First-principles data

Compound & System & Theory & Remark & Result \\
\hline
F at an interstitial site in amorphous In-Ga-Zn oxide (In:Ga:Zn = 1:1:2 at. ratio) & site of a twofold-coordinated fluoride anion at charge -1, F–Ga and F–In distances of 2.05 and 2.15 Å respectively, Fermi energy at the conduction band edge, with respect to ½F2 & HSE06 & a learned potential made the glass; not checked against measurements; one site in one model & energy required to form the defect in charge state -1 -2.76 eV \\
tetragonal (P42/nmc) Hf0.5Zr0.5O2 with Ba on 3.12% of the cation sites and compensating vacancies on 1.56% of the O sites & clamped to the polar phase's (001) plane at +2% biaxial strain, in its own lowest orientation, one quasi-random Zr16Hf15BaO63 cell & r2SCAN+rVV10 & not checked against measurements; the tetragonal cell is distorted, and is tetragonal only on average & smallest pseudocubic lattice constant 5.082 angstrom; intermediate axis length of the pseudocubic unit cell 5.143 angstrom; max(apc, bpc, cpc) 5.377 angstrom \\
the gas-phase dissociative ionization e⁻ + TeCl(NEtMe) → TeCl + NEtMe⁺ (rearranged) + 2 e⁻ & - & ωB97M-V//ωB97X-D3(BJ) & not checked against measurements & thermochemical threshold Eth(0 K) 7.09 eV \\
β-Si3N4(0001) slab terminated by 6.0 NH2 and 6.0 NH per square nanometer of surface & surface N atom (bonded to 2 H and Si, and to Ti of the adsorbate; level with the adsorbate-free surface's top heavy atom) beside intact adsorbed TiF4, adsorbate coverage of 0.67 per nm² & r2SCAN on r2SCAN+rVV10 geometries & - & atoms-in-molecules (AIM) charge on N in the ground state -1.57 e; net Bader charge of the core-ionized nitrogen atom, core-hole charge included -1.45 e \\
gaseous FeOF & name: fluorooxoiron & ωB97X-D3(BJ) & a ground state's spin is unsure & Hirshfeld charge q(Fe) 0.74 e; Hirshfeld charge q(O) -0.39 e; Hirshfeld charge q(F) -0.35 e; Fe Hirshfeld spin population 4.10; O Hirshfeld spin population 0.81; F Hirshfeld spin population 0.10 \\
α-quartz silica & B at the Si position adjacent to a Li interstitial defect, charge 0, C1 but nearly C2 symmetry, local vibrational mode: the highest of 4, mostly of atoms other than the defect's B, in a phonon gap & HSE06 at r2SCAN's lattice & its lab check passed, but had no case like this & ν_harm 1047 cm-1 \\
gas-phase dissociation Ge(OH)(Me-amd)⁻ (rearranged) → Ge(Me-amd) + OH⁻ & Me-amd: N,N'-dimethylacetamidinato & ωB97M-V//ωB97X-D3(BJ) & not checked against measurements & E_diss at 0 K 2.47 eV \\
gaseous MgCl(NEt2) & name: chloro(diethylamido)magnesium & ωB97M-V without VV10//ωB97X-D3(BJ) & - & permanent dipole moment 2.68 D \\
bare Cu(111) & reaction HfCpCl3 → HfCl3* + C5H5* (HfCpCl3 = trichloro(cyclopentadienyl)hafnium) at a full inhibitor layer of acetylacetone (enol) (bound by Hacac → C5H7O2* + ½ H2; 2.7 per nm²), 1.48 nm² cell, gas at 10 Pa & transition-state theory on rev-vdW-DF2//r2SCAN+rVV10 & not checked against measurements; from a constrained structure, not a true saddle; includes a rearrangement of the surface; the inhibitors move aside, over an unknown barrier; with estimated vibrations & log kb (base 10, backward reaction, s⁻¹) at 250 °C -1.8 \\
a-InGaZnO (In:Ga:Zn = 1:3:6) & O atom (bonded to 2 Ga and 1 Zn; 3.90 Å from the defect) at interstitial H (charge +1; as a hydroxyl; nearest metals Zn at 2.2 Å, Zn at 2.4 Å, Zn at 2.4 Å, Ga at 2.6 Å and Zn at 2.8 Å) & LAK on r2SCAN geometries & such values missed their lab check; a learned potential made the glass; includes a lasting rearrangement of the glass & ¹⁷O quadrupole coupling C_Q (eQV_zz/h) 4.64 MHz \\
sapphire (alumina) & C at the O position adjacent to N at the O position, charge 0, spin 1/2, about C1 symmetry, nucleus: Al with 5 O at 1.84 to 2.01 Å and 1 N at 1.92 Å, 2.81 Å from the atom with the most spin & PBEsol on HSE06 geometries & the isotropic part lacks core polarization & isotropic component of the aluminum-27 hyperfine interaction 70.8 MHz; axial hyperfine coupling constant b of ²⁷Al with A∥ = a + 2b 4.21 MHz \\
InGaZnO4 in the amorphous phase & O atom (bonded to 3 In and 1 Zn; 3.41 Å from the defect) at an O vacancy (charge 0; the missing O was bonded to 2 Ga and 1 Zn; nearest metals Ga at 1.6 Å, Ga at 1.6 Å, Zn at 2.0 Å, Zn at 3.8 Å and In at 3.8 Å) & LAK on r2SCAN geometries & such values missed their lab check; a learned potential made the glass & ¹⁷O quadrupole coupling C_Q (eQV_zz/h) 2.34 MHz \\